{"formula": "bixbyite yttria", "case": "silicon substitutional on yttrium, charge 0, spin 1/2, on the Y site with 6 O at a mean 2.28 Å, about C1 symmetry, nucleus: Y with 6 O at 2.22 to 2.75 Å, 3.9 Å from the atom with the most spin", "xc": "HSE", "remark": "hardly checked against measurements for such a metal; this charge is never the stable one; the orbital term is left out, and may be large; the isotropic part lacks core polarization", "isotropic HFCC of ⁸⁹Y [MHz]": -67.9, "anisotropic ⁸⁹Y hyperfine parameter b (A∥ = a + 2b) [MHz]": -5.18}